MACE-MPA-0 (machine-learned potential) gives a neutral O monovacancy (VO) in Ta4LaO12 in Im-3m (34 atoms per supercell, pure elements as reference) a formation enthalpy of 1.1 eV.
GGA-PBEsol gives a neutral Rh-on-Ge antisite (RhGe) (site 3 of 3) in PdRh3Sr2Ge4 in P-4m2 (30 atoms per supercell, pure elements as reference) a formation enthalpy of 2.0 eV.
LDA predicts that a neutral Se self-interstitial (Se(i)) in ordered Sn0.5Ge0.5Se in Cm (48 atoms per supercell, pure elements as reference) (remark: doubtful: it includes the strain energy of another functional's geometry) has a formation enthalpy of 1.6 eV.
PET-MAD-S 1.6 (machine-learned potential) gives a neutral Te-on-Zn antisite (TeZn) in zinc telluride (ZnTe) in P-3m1 (36-atom simulation cell, Zn-rich chemical potentials) (remark: doubtful: it includes the strain energy of another functional's geometry) a formation enthalpy of 4.0 eV.